Simulation summary

[MS-PBEl] (010)-oriented Fe₂Pt₃ surface (Fdd2), slab thickness = 6.5 Å: net spin moment = 1.49 μB/atom
[r2SCAN] (001)-oriented gamma-manganese dioxide surface (C2/m), slab thickness = 19.6 Å (remark: not the ground state): net spin moment = 1.00 μB/atom
[HISS] (112̄0)-oriented AgMnSe₂ surface (R3m), slab thickness = 3.7 Å (remark: not the ground state): net spin moment = 1.00 μB/atom
[MVS] InCrO2 (R-3m), (11-20) surface, 9.0 Å film: net spin moment = 0.75 μB/atom
[PBEsol] (112̄0)-oriented La₂FePdO₆ surface (R3̄), slab thickness = 8.5 Å (remark: not the ground state): net spin moment = 0.40 μB/atom
[r2SCAN] (110)-oriented Co₂GaGe surface (Fm3̄m), slab thickness = 4.0 Å (remark: doubtful): net spin moment = 0.58 μB/atom
[SOGGA] beta-RbCrCl3 (C2/m) (remark: not the ground state): net spin moment = 0.80 μB/atom
[PBEsol] Rh₆CoCuGa₈ (I4/mmm): net spin moment = 0.03 μB/atom
[PBEsol] (110)-oriented SrMoF₆ surface (I4/m), slab thickness = 8.7 Å: net spin moment = 0.25 μB/atom
[HISS] (001)-oriented MnAsSe surface (P2₁/c), slab thickness = 5.3 Å: net spin moment = 1.22 μB/atom
[PBEsol] (100)-oriented YMnNiGe₂ surface (I4̄m2), slab thickness = 6.0 Å: net spin moment = 0.63 μB/atom
[r2SCAN] NbMnCoGa, (110) surface slab, ~10 Å thick: net spin moment = 0.92 μB/atom